[r2SCAN+rVV10] CsEuYF7 (Cm) (remark: the magnetic order is undecided): maximum local magnetic moment = 5.88 μ_B, magnetisation μ0M = 0.39 T
[r2SCAN+rVV10] K16LiV8Mn7H48 (Fm-3m): formation energy per atom = -0.24 eV per atom
[r2SCAN] lanthanum bismuth sulfide (La2BiS) (P63/mmc), (10-10) surface: surface formation energy = 0.69 J/m2
[r2SCAN+rVV10] rubidium copper palladium sulfide (Rb8Cu3Pd9S16) (P2/m): shear modulus = 12 GPa, elastic modulus (E) = 33 GPa
[r2SCAN+rVV10] SbSe3 (C2): theoretical density = 4.88 g cm⁻³, energy above the lowest-energy combination of other phases = 79 meV/atom, cohesive energy = 2.83 eV per atom
[r2SCAN+U] tungsten(VI) oxide (Fd-3m): theoretical density = 5.72 g cm⁻³, energy above the lowest-energy combination of other phases = 46 meV/atom; vs measured: WO3 (monoclinic, P21/c): density = 7.2 g/cm³
[r2SCAN] Ca3RuCu2 intermetallic (P-1): formation energy per atom = 0.00 eV per atom
[r2SCAN+rVV10] tin tungsten oxide (SnWO3) (P1): formation energy per atom = -1.86 eV per atom
[r2SCAN] VNi6Al intermetallic (P4/mmm): shear modulus = 116 GPa, elastic modulus (E) = 297 GPa
[r2SCAN] mercury nickel oxide (Hg15Ni13O28) (P-3): volume per atom = 13.0 Å^3/atom
[r2SCAN] W4Mo (I4/m), (110) surface: surface formation energy = 3.83 J/m2
[r2SCAN] ruthenium tungsten oxide (Ru2WO6) (P21/c): theoretical density = 8.29 g cm⁻³, energy above the lowest-energy combination of other phases = 21 meV/atom, cohesive energy = 5.78 eV per atom, DOS at EF = 0.19 per eV per atom
[r2SCAN] Co2HfIn intermetallic (Fm-3m): volume per atom = 15.3 Å^3/atom
[r2SCAN] copper tantalum oxide (Cu2TaO3) (P2): total magnetic moment per atom = 0.00 μ_B/atom
[GW (G₀W₀@r2SCAN)] BaV2O2F8 (P-1): calculated energy gap = 7.92 eV
[r2SCAN] manganese zinc arsenide (MnZn2As2) (R-3m): maximum local magnetic moment = 4.30 μ_B, magnetisation μ0M = 0.00 T, unsigned degree of spin polarisation at EF = 0.00 %, ferromagnetic stabilization energy relative to the lowest competing magnetic order = -43 meV per magnetic atom
[r2SCAN] Sr3Tm2Si5 (P21/m): volume per atom = 24.4 Å^3/atom
[r2SCAN] chromium titanium nitride (CrTiN) (P4/nmm): lowest zone-center optical phonon frequency = 184 cm⁻¹, ω_max(Γ) without LO-TO splitting = 655 cm⁻¹
[r2SCAN] titanium molybdenum germanide (TiMoGe2) (C2/c), NSP calculation: calculated energy gap = 0.00 eV
[r2SCAN] cesium zirconium molybdenum oxide (Cs2ZrMoO6) (Fm-3m): theoretical density = 6.39 g cm⁻³, energy above the lowest-energy combination of other phases = 320 meV/atom, cohesive energy = 5.38 eV per atom
[r2SCAN] NbVMn4 (F-43m): shear modulus = 82 GPa, elastic modulus (E) = 192 GPa
[r2SCAN+rVV10] In4As2S3 (P1): volume per atom = 27.3 Å^3/atom
[r2SCAN] CoAlB (I-4m2): formation energy per atom = -0.27 eV per atom
[r2SCAN+rVV10] scandium vanadium molybdenum oxide (ScVMoO7) (Pnma): theoretical density = 2.74 g cm⁻³, energy above the lowest-energy combination of other phases = 53 meV/atom, cohesive energy = 6.20 eV per atom
[r2SCAN] GaTaO2 (Cmcm): total magnetic moment per atom = 0.00 μ_B/atom
[r2SCAN] perovskite sodium antimonate(100) surface: surface formation energy = 1.42 J/m2
[r2SCAN+rVV10] tin ruthenium selenide (SnRu2Se4) (P21): total magnetic moment per atom = 0.00 μ_B/atom
[r2SCAN] MoRe3C2 (P-6m2): volume per atom = 11.7 Å^3/atom
[r2SCAN+U] GaTiO3 (P-31m): formation energy per atom = -2.68 eV per atom
[r2SCAN] Zn3BN3 (P-6): calculated direct band gap = 0.14 eV
[r2SCAN+U] mercury nickel oxide (HgNiO2) (R-3m): theoretical density = 9.34 g cm⁻³
[r2SCAN] Li2Hg2O2(O2) (P-1): theoretical density = 7.85 g cm⁻³, cohesive energy = 2.83 eV per atom